Computed values

Sn dissolved in WC (tungsten carbide) in P-6m2, no. 187 (chemical potentials bounded by the elemental phases or spontaneous vacancy formation, competing compounds not considered) was studied in RPBE on r2SCAN geometries (remark: the same calculation in r2SCAN missed its lab check; this route is in doubt), where its equilibrium E<sub>a</sub> for C-vacancy-assisted diffusion from the ground-state site, W-rich equals 8.68 eV and its equilibrium activation energy Q for diffusion via C vacancies in the C-rich limit, measured from its lowest-energy site equals 9.90 eV.
Bi dissolved in TiC (titanium monocarbide) in Fm-3m, no. 225 (chemical potentials bounded by the elemental phases or spontaneous vacancy formation, competing compounds not considered) was studied in optB86b-vdW on r2SCAN geometries (remark: the same calculation in r2SCAN missed its lab check), where its equilibrium E<sub>a</sub> for C-vacancy-assisted diffusion from the ground-state site, Ti-rich equals 2.99 eV and its equilibrium activation energy Q for diffusion via C vacancies in the C-rich limit, measured from its lowest-energy site equals 4.20 eV.